RhNi2Mg3 [P4/mmm, No. 123]
functional: LDA
near-Fermi-level density of states (DOS, window half-width ≈ 0.2 eV): 0.374 states/eV per atom

AgMgBO3 [P-1, No. 2]
functional: DD-r2SCANH
calculated smallest direct gap: 4.522 eV

V2GaC [R3m]
functional: r²SCAN
D_calc: 6.485 g/cm3
mean nearest-neighbour (NN) spacing: 2.178 Å
lattice constant a: 2.899 Å
lattice constant c: 19.38 Å
average distance from the V site to its 3 nearest neighbors: 2.010 Å
experimental value: V2GaC (P63/mmc): density 6.39 g/cm³ (theoretical density from lattice parameters)

W6MoRh [Cmmm, No. 65]
functional: PET-MAD-S 1.6 (machine-learned potential)
bulk elastic modulus: 248 GPa

Ba2N2F [C2/c, No. 15], biaxial ε_∥ = -1%, (001) plane
functional: PBEsol
remark: without LO-TO splitting
ω_max(Γ): 1339 cm^-1

SrCaMgS3 [C2/c, No. 15]
functional: PBEsol+D3(BJ)
remark: doubtful
CBM effective mass: 0.38 m_0

BaSnN2 [I-42d, No. 122]
functional: LDA
remark: doubtful: it includes the strain energy of another functional's geometry
ΔE_f: -0.78 eV atom⁻¹

Y2GeBr2 [R-3m]
functional: PET-OMat-S+D3(BJ) (machine-learned potential)
mean atomic volume: 28.1 Å3/atom

Mn2AlGe [I4mm], +1% uniaxial strain along [110]
functional: HSEsol
mean atomic volume: 12.9 Å3/atom

VMoP2 [Imm2, No. 44]
functional: PBEsol
mean atomic volume: 13.5 Å3/atom

RbNaZn2As2 [P-3m1]
functional: PBEsol
ΔE_f: -0.40 eV atom⁻¹

BaSbP [Cmmm, No. 65], pressurized to 4.5 GPa
functional: HSE06
remark: doubtful
near-Fermi-level density of states (DOS, window half-width ≈ 0.2 eV): 0.288 states/eV per atom